RuNa2Br6 (Fm-3m, No. 225)
functional: SevenNet-l3i5 (machine-learned potential)
lowest optical phonon frequency at Γ (imaginary shown as negative): -57.97 cm-1

TiSc2SrO6 (P-3m1, No. 164)
functional: LDA
lowest optical phonon frequency at Γ (imaginary shown as negative): -200.6 cm-1

ordered Rb2Te0.5Se0.5 (P4/mmm, No. 123)
functional: vdW-DF3-opt2
lowest optical phonon frequency at Γ (imaginary shown as negative): 50.76 cm-1

Ni2AuIn (P4/mmm)
functional: HSE
lowest optical phonon frequency at Γ (imaginary shown as negative): 99.72 cm-1

Ni2HfSi2 (I4/mmm, No. 139)
functional: HSEsol
lowest optical phonon frequency at Γ (imaginary shown as negative): 147.1 cm-1

RhNa2O2F (P-3m1, No. 164)
functional: optB88-vdW
lowest optical phonon frequency at Γ (imaginary shown as negative): 118.8 cm-1

GaIn4P2As3 (I-4m2)
functional: LDA
lowest optical phonon frequency at Γ (imaginary shown as negative): 43.37 cm-1

HfIn2ZnO6 (R3, No. 146), on the lattice of ZnIn2GeO6
functional: GGA-PBEsol
lowest optical phonon frequency at Γ (imaginary shown as negative): 123.9 cm-1
orientationally averaged electronic relative permittivity εr,∞: 4.767
zero-frequency electronic refractive index (directional average): 2.183
birefringence (ne − no): -0.091

HfBaAs2 (R-3m, No. 166)
functional: rev-vdW-DF2
lowest optical phonon frequency at Γ (imaginary shown as negative): 78.59 cm-1

zinc-blende InP (F-43m), +5.4% shear strain between [001] and [110]
functional: Vashishta (force field)
lowest optical phonon frequency at Γ (imaginary shown as negative): 312.5 cm-1

TaTi3O (Pm-3m, No. 221)
functional: r²SCAN
lowest optical phonon frequency at Γ (imaginary shown as negative): 180.6 cm-1

Ag2CoAl3 (P4/mmm), on the lattice of Ir2CoAl3
functional: HISS
lowest optical phonon frequency at Γ (imaginary shown as negative): 102.3 cm-1

InRh2Mg (Fm-3m, No. 225)
functional: SG4
lowest optical phonon frequency at Γ (imaginary shown as negative): 168.0 cm-1

Be2LiKP2 (P-3m1, No. 164)
functional: PET-MAD-S 1.6 (machine-learned potential)
lowest optical phonon frequency at Γ (imaginary shown as negative): 112.7 cm-1
isotropic average of the lattice thermal conductivity tensor at 300 K: 9.015 W m-1 K-1
in-plane (⊥ c) lattice thermal conductivity at 300 K: 12.17 W m-1 K-1
c-axis component of the lattice thermal conductivity tensor at 300 K: 2.713 W m-1 K-1
isotropic average of the lattice thermal conductivity tensor at 300 K in the absence of isotopic disorder: 9.163 W m-1 K-1

Mg3N2 (P6_3/mmc, No. 194), -1.5% biaxial strain in the (0001) plane
functional: LDA
lowest optical phonon frequency at Γ (imaginary shown as negative): 138.1 cm-1

NbAlMg2O6 (Fm-3m, No. 225)
functional: GGA-PBEsol
lowest optical phonon frequency at Γ (imaginary shown as negative): -308.8 cm-1
orientationally averaged electronic relative permittivity εr,∞: 4.753
zero-frequency electronic refractive index (directional average): 2.180
birefringence (ne − no): 0.000